| Compound | Space group | Functional | Remark | Net magnetic moment [μB per atom] |
|---|---|---|---|---|
| monoclinic Cs3Co2O5 | C2/m | r2SCAN+U | the magnetic order is undecided | 0.10 |
| RbLi2Bi | Fm-3m | r2SCAN+rVV10 | - | 0.00 |
| rhombohedral LaBiO3 | R3c | HSE06 | - | 0.00 |
| tetragonal Rb3Mn2Br7 | I4/mmm | r2SCAN+U+rVV10 | - | 0.00 |
| triclinic RbRa2Nb3O10 | P1 | HSE06 | - | 0.00 |
| rhombohedral GdV(BO3)2 | R-3 | r2SCAN | - | 0.00 |
| rhombohedral Mg2FeRuO6 | R3 | r2SCAN+U | - | 0.20 |
| cubic AcGaO3 | Pm-3m | r2SCANh | - | 0.00 |
| β-antimony(III,V) oxide | C2/c | r2SCANh | - | 0.00 |
| C15 UIr2 | - | PBE | - | 0.00 |
| WSeS | R3m | vdW-DF-cx | - | 0.00 |
| orthorhombic Sm3FeO6 | Cmc21 | r2SCAN+U | 4f moments left out | 0.50 |
| tetragonal LiLaBi2 | P4/nmm | r2SCAN | - | 0.00 |
| tetragonal CsAgCl2 | P4/mbm | r2SCAN+rVV10 | - | 0.00 |
| tetragonal ScTiGe | I4/mmm | PBE | - | 0.00 |
| SrCu2Ge2 | I4/mmm | r2SCAN | - | 0.00 |
| triclinic InAlSi2Se6 | P1 | r2SCAN+rVV10 | - | 0.00 |
| tetragonal LiRhH | P4/mmm | r2SCAN | - | 0.00 |
| monoclinic Mn3Br5 | P21/m | r2SCAN+U | the magnetic order is undecided | 0.00 |
| rhombohedral KMnCl4 | R-3 | r2SCAN+U | - | 0.67 |
| hexagonal FeBeB | P-62m | r2SCAN | - | 0.00 |
| Na2LiAs | Cmcm | PBE | - | 0.00 |
| orthorhombic CeNiOs2B2 | Cmmm | r2SCAN | - | 0.00 |
| rhombohedral K3U4O12 | R-3m | r2SCAN+U | - | 0.00 |